First-principles data

Task: estimate the r2SCAN meta-GGA result for La on Hf's site next to Ti on Hf's site in HfSiO4 (I41/amd) (in its lowest form at each charge) (remark: not checked against measurements).
Answer: lowest eigenvalue of the elastic dipole tensor in charge state -1, with the Fermi level at the VBM (positive for lattice expansion) 16.8 eV, P_2 (principal elastic dipole components ordered P_1 ≤ P_2 ≤ P_3, positive = expansive), q = -1, E_F = E_VBM 17.0 eV and elastic dipole tensor, max. principal value (q = -1, E_F at VBM, > 0 for expansion) 20.5 eV

Q: What does HSE06 hybrid DFT give for the Nb_Hf defect in monoclinic hafnium(IV) oxide (#14) (in its lowest form at each charge) (remark: the supercell may bias an open shell's anisotropy; not checked against measurements)?
A: The minimum principal component of the elastic dipole tensor for q = 0 (positive = expansive) is -4.3 eV, the second-largest principal component of the elastic dipole tensor for charge state 0 (positive if the defect expands the lattice) is -1.9 eV and the largest principal value of the elastic dipole tensor in charge state 0 (positive for lattice expansion) is -0.7 eV.

Task: estimate the r2SCAN meta-GGA result for the O_i–W_In pair in c-diindium trioxide (in its lowest form at each charge) (remark: not checked against measurements).
Answer: lowest eigenvalue of the elastic dipole tensor in charge state +1, with the Fermi level at the VBM (positive for lattice expansion) -2.2 eV, P_2 (principal elastic dipole components ordered P_1 ≤ P_2 ≤ P_3, positive = expansive), q = +1, E_F = E_VBM 3.0 eV and elastic dipole tensor, max. principal value (q = +1, E_F at VBM, > 0 for expansion) 4.4 eV

Q: What does DD-r2SCAN give for the Si_B–Si_B pair in cubic boron monoarsenide (in its lowest form at each charge) (remark: the pair may not be bound; not checked against measurements)?
A: The lowest eigenvalue of the elastic dipole tensor in charge state +1, with the Fermi level at the VBM (positive for lattice expansion) is 19.8 eV, the P_2 (principal elastic dipole components ordered P_1 ≤ P_2 ≤ P_3, positive = expansive), q = +1, E_F = E_VBM is 26.4 eV and the elastic dipole tensor, max. principal value (q = +1, E_F at VBM, > 0 for expansion) is 26.8 eV.